Simulation summary

crystal; symmetry; system; functional; remark; result
anatase titanium dioxide; #141; vacancy–Nb complex (V_O–Nb_Ti); HSE06; -; binding energy (energy released on pairing) for (Nb_Ti–V_O)^••• formed from Nb_Ti^• + V_O^•• -0.45 eV
tetragonal SrTiO3; I4/mcm; Ti on Sr's site; r2SCAN with HSE06 band edges; "further charges may be stable; By its imaginary polar vibration the perfect crystal would distort at 0 K, and these numbers are for the undistorted form"; "number of unpaired electrons (q = +2) 0.00; number of unpaired electrons (q = +1) 1"